a-HfO2 with OH coverage of 6.7 nm⁻², surface O atom (bonded to H and Hf, and to Ti of the adsorbate; level with the adsorbate-free surface's top heavy atom; one of 2 alike) beside intact adsorbed TiI4, at a coverage of 0.84/nm² by PBEsol ΔSCF on r2SCAN+rVV10 geometries (remark: its lab check passed, but had no case like this; one small patch, and a learned potential made the glass) -> core-level O 1s binding energy (from the vacuum level of the adsorbate-free surface, calibrated to one measured line) 536.17 eV, core-level O 1s binding-energy shift (relative to the substrate's own line) 1.66 eV